DFT results

Pt substituting for Co in SrCoRuGe2 (I-4m2) (1 in 5) was studied in HSE06, where its ΔE_sub equals -2.12 eV.